| formula | case | method | remark | energy of the substitutional C above the most stable state of C there [eV] |
|---|---|---|---|---|
| C diffusion along the coincidence interface of Rh(111) with bcc Ta(110) | matched at 6:5 surface cells, rotated by 19.5°, Ta strained by -0.4% and -2.4% | RPBE | the same calculation in r2SCAN missed its lab check; an idealized interface; metastable, as the host can rebuild around the defect | 1.89 |